Simulation summary

Q: What does rev-vdW-DF2 give for SiHF3 on the (211) surface of iridium?
A: The longest F-Si bond length within the adsorbate is 1.59 Å and the Si-H bond length within the adsorbate is 1.47 Å.

Task: estimate the rev-vdW-DF2 result for RuCp adsorbed on Ru(0001) precovered with 3.9 CN per nm² (1.02 nm² of surface per periodic cell).
Answer: shortest bond from adsorbate Ru to surface Ru 2.52 Å, longest Ru-C bond length within the adsorbate 2.25 Å and longest C-C bond length within the adsorbate 1.44 Å

Q: What does r²SCAN ΔSCF on r²SCAN+rVV10 geometries give for a C atom (in C6H14NSi; bonded to 3 H and Si; one of 2 alike) of the adsorbed product of the step O-H* + SiMe3(NC4H8) → O-SiMe2(NC4H8)* + CH4 on am-SiO2 with a surface OH concentration of 4.1 per nm² (surface coverage 0.69 nm⁻²) (remark: its lab check passed, but had no case like this; one small patch, and a learned potential made the glass; the surface is metastable, as it has a lower form; the product may have lower forms)?
A: The core-level C 1s binding energy (from the vacuum level of the adsorbate-free surface, calibrated to one measured line) is 289.91 eV.

Task: estimate the LAK with a full core hole on r²SCAN geometries result for an O atom (of a hydroxyl; neighbours Ga at 1.95 Å (which has 4 O), Zn at 2.07 Å (5 O), Zn at 2.36 Å (5 O); H at 0.968 Å; 0.97 Å from the defect) at interstitial H (charge +1; as a hydroxyl; nearest metals Ga at 2.3 Å, Zn at 2.6 Å, Zn at 2.9 Å, Zn at 3.6 Å and Zn at 3.6 Å) in InGaZnO4 in a low-density amorphous state at 5.53 g/cm³ (convolved with a 1 eV broadening function, energies calibrated on the observed peak of ZnO) (remark: not checked against measurements; a learned potential made the glass; includes a lasting rearrangement of the glass).
Answer: peak cross-section of the O K-edge absorption (1st of 2 peaks) 1.52 Mb and peak cross-section of the O K-edge absorption (2nd of 2 peaks) 0.53 Mb